First-principles data

[HSE06 hybrid DFT] cubic Sn3 U1 [Pm3̄m, #221], (111) facet, 10.5 Å slab (remark: not the ground state): density of states N(E) averaged over approximately EF ± 0.2 eV = 0.596 states/eV per atom
[DFT-LDA] cubic Al1 Co1 Rh1 Zn1 [F4̄3m, #216], (110) facet, 10.3 Å slab: density of states N(E) averaged over approximately EF ± 0.2 eV = 0.806 states/eV per atom